| Compound | System | Method | Remark | Result |
|---|---|---|---|---|
| (101) face of alpha-cristobalite SiO<sub>2</sub> carrying 4.9 hydroxyls per square nanometre as single silanols | F atom (bonded to Nb; accepting an H bond from O; one of 4 alike) of intact adsorbed NbF5, surface concentration Γ = 0.61 nm⁻² | PBEsol ΔSCF on r²SCAN+rVV10 geometries | not checked against measurements | E<sub>B</sub>(F 1s) − E<sub>B</sub>(F 1s of gaseous NbF<sub>5</sub>, site bonded to Nb at 1.87 Å) -1.01 eV |
| non-crystalline HfO<sub>2</sub> carrying 6.7 OH per nm² of surface | F atom (bonded to Mo; one of 5 alike) of intact adsorbed MoF6, surface concentration Γ = 0.84 nm⁻² | HSE06 ΔSCF on r²SCAN+rVV10 geometries | not checked against measurements; one small patch, and a learned potential made the glass; partly dissociated, with a bond stretched by over 18%; a bond of the surface opens | F 1s XPS chemical shift referenced to the F atom bonded to Mo in the free MoF<sub>6</sub> molecule -3.81 eV |